| formula | system | method | remark | IR intensity increase ΔI per cell, as one line of the same peak height [km/mol] |
|---|---|---|---|---|
| (101)-oriented alpha-cristobalite SiO2 with 4.9 Q3 Si-OH surface sites per nm² | gain peak (mostly the Si-O stretch of O bonded to Hf and Si) in the infrared difference spectrum (after less before, reacting groups only, field normal to the surface, 20 cm-1 line width) of the step O-H* + Hf(OEt)4 → O-Hf(OEt)3* + EtOH, 1.6 nm² per periodic cell | r2SCAN+rVV10 | not checked against measurements; the product may have lower forms | 270 |